First-principles data

formula & system & method & remark & s-orbital spin population in the atom's PAW sphere [electrons] & p-projected spin density integrated over the atomic PAW sphere [electrons] & on-site d spin population (PAW sphere) [electrons] \\
\hline
underdense amorphous InGaZnO$_4$ of density 5.24 g/cm³ & Ga atom (neighbours O at 1.87, 1.96, 2.13 and 2.21 Å; nearest metal Zn at 3.02 Å; 1.76 Å from the defect) with the most spin in its sphere at an O vacancy (charge +1; the missing O was bonded to 2 Ga and 1 Zn; nearest metals Ga at 1.8 Å, Zn at 2.1 Å, Ga at 2.5 Å, In at 3.4 Å and In at 3.7 Å) & LAK on r²SCAN geometries & a learned potential made the glass; this form is never the stable one in HSE06 & 0.176 & 0.104 & -0.005 \\